DFT results

elpasolite K2NaFeF6 by r2SCAN+U => splitting between the top valence band and the next same-spin band 0.00 eV
NaTlCoCl4 (space group P2_1/m, No. 11) by r2SCAN+U+rVV10 => splitting between the top valence band and the next same-spin band 0.00 eV
BaFe2(PO4)2 (space group P1, No. 1) by r2SCAN+U => splitting between the top valence band and the next same-spin band 0.22 eV
Cs2NaFeF6 (space group Fm-3m, No. 225) by r2SCAN+U => splitting between the top valence band and the next same-spin band 0.00 eV